Simulation summary

r2SCAN+rVV10 gives tetragonal ZrInBi2 (space group #123) an atomic volume of 26.1 A^3/atom.

DFT (r2SCAN) predicts that cubic Ni2MnIn (space group #225) has a 3d orbital population per Ni atom (occupied states) of 8.9, a barycentre of the filled part of the Ni 3d band referenced to the Fermi energy of -2.09 eV, a 3d orbital population per Mn atom (occupied states) of 5.6, a barycentre of the filled part of the Mn 3d band referenced to the Fermi energy of -3.05 eV, a 5s orbital population per In atom (occupied states) of 1.3 and a barycentre of the filled part of the In 5s band referenced to the Fermi energy of -6.93 eV.

DFT (r2SCAN) predicts that monoclinic La4CoAu2 (space group #12) has a N_5d(EF) of La in states/(eV·La atom) of 1.05, a N_4f(EF) of La in states/(eV·La atom) of 0.10, a N_3d(EF) of Co in states/(eV·Co atom) of 0.29 and a N_5d(EF) of Au in states/(eV·Au atom) of 0.059.

DFT (r2SCAN) gives monoclinic PrTa3O9 (space group #11) a C11 of 260 GPa, a C12 of 59.0 GPa, a C13 of 122 GPa, a C22 of 377 GPa, a C23 of 37.2 GPa and a C33 of 238 GPa.

DFT (r2SCAN) gives tetragonal Y2AuIn (space group #123) an imaginary part of the dielectric constant due to interband transitions at 3 eV of 13 and an imaginary part of the dielectric constant due to interband transitions at 5 eV of 5.6.

DFT (r2SCAN) predicts that Ni12Pt3Cu (space group P4/mmm) has a ⟨V_Bader⟩(Ni) of 10.4 Å3, a ⟨V_Bader⟩(Pt) of 16.5 Å3 and a ⟨V_Bader⟩(Cu) of 10.7 Å3.

hybrid DFT (HSE06) gives monoclinic FeGe2F6 (space group #15) a calculated smallest direct band-gap energy Eg,dir of 1.94 eV.

GW (G₀W₀@r2SCAN) gives MgIn2O4 (space group P4122) a calculated smallest direct band-gap energy Eg,dir of 3.63 eV, a Z_VBM of 0.76, a Z(CBM) of 0.83, a calculated band gap with SOC of 3.60 eV and a calculated minimum direct band gap with spin-orbit coupling of 3.63 eV.

DFT (r2SCAN) gives hexagonal ZrNiC (space group #189) a spectral reflectance R(λ) at 450 nm of 43 %, a spectral reflectance R(λ) at 550 nm of 45 %, a spectral reflectance R(λ) at 633 nm of 47 % and a spectral reflectance R(λ) at 650 nm of 45 %.

DFT (r2SCAN) predicts that cubic Ba2Ca6Pt (space group #225) has a spectral reflectance R(λ) at 450 nm of 48 %, a spectral reflectance R(λ) at 550 nm of 62 %, a spectral reflectance R(λ) at 633 nm of 57 % and a spectral reflectance R(λ) at 650 nm of 57 %.

r2SCAN+U+rVV10 predicts that triclinic NH4FeBr3 (space group #1) has a mean Bader charge on nitrogen atoms of -1.14 e, a mean Bader charge on hydrogen atoms of 0.49 e, a mean Bader charge on iron atoms of 1.23 e and a mean Bader charge on bromine atoms of -0.68 e.

DFT (r2SCAN) predicts that hexagonal LaIr6Ge3Si (space group #187) has a plasma energy of 2.72 eV, a r.m.s. Fermi speed of 3.52 ×10⁵ m/s, a ρλ of 26.9 ×10⁻¹⁶ Ω m², a lowest plasma frequency ωp of 2.49 eV, a maximum plasma frequency of 3.11 eV and a ρ × λ (best axis) of 23.9 ×10⁻¹⁶ Ω m².

DFT (r2SCAN) predicts that rhombohedral CaY2Ir9 (space group #166) has a mean Bader charge on calcium atoms of 1.43 e, a mean Bader charge on yttrium atoms of 1.79 e and a mean Bader charge on iridium atoms of -0.56 e.

DFT (r2SCAN) predicts that tetragonal Mn2Co2IrPtAl2 (space group #115) has a formation energy per atom of -0.65 eV/atom.

r2SCAN+rVV10 shifted to the HSE06 gap predicts that orthorhombic Cs2AgBaBr5 (space group #36) has a n(0) of 1.76, an ε∞ of 3.10, a n(589 nm) of 1.79, a Δn(λ → ∞) of 0.025, a birefringence at a wavelength of 589 nm of 0.029 and an Abbe no. of 31.

DFT (r2SCAN) predicts that orthorhombic Mn3NiIr4 (space group #47) has an imaginary part of the dielectric constant due to interband transitions at 3 eV of 26 and an imaginary part of the dielectric constant due to interband transitions at 5 eV of 6.7.